When gaseous TaFCl4 (name: tetrachlorofluorotantalum) is calculated with ωB97M-V//ωB97X-D3(BJ) (remark: not checked against measurements), the vertical ionization energy is 11.54 eV, the adiabatic ionization energy is 10.49 eV, the vertical electron affinity is 1.99 eV, the adiabatic electron affinity is 2.64 eV and the anion vertical detachment energy is 2.99 eV.

We ran B2GP-PLYP-D3(BJ)//ωB97X-D3(BJ) on gaseous IrHF3 (name: trifluorohydridoiridium) (remark: not checked against measurements) and found that its vertical ionization energy is 10.81 eV, its adiabatic ionization energy is 10.11 eV, its vertical electron affinity is 2.45 eV, its adiabatic electron affinity is 3.76 eV and its anion vertical detachment energy is 4.47 eV.